Formula; Space group; experiment; Functional; Theoretical band gap [eV]
RbMn2Bi2; I4/mmm; -; r2SCAN meta-GGA; 0.00
RbBaCuC₄; R3m; -; HSE06 hybrid DFT; 4.19
Sr₂HgF₆; P3̄m1; -; HSE06 hybrid DFT; 4.58
Zr₃Ir₃BiSb₂; P3m1; -; r2SCAN+D4; 1.41
tetragonal FeV₂O₄; -; -; r2SCAN+U; 1.16
chalcopyrite AgAlSe2; I-42d; band gap 2.55 eV (chalcopyrite); HSE06 hybrid DFT; 2.30
Mg₂SiSe₄; I4̄2m; -; DD-r2SCANH with spin-orbit coupling; 4.62
RbCuBr₃Cl; C2; -; HSE06 hybrid DFT; 1.36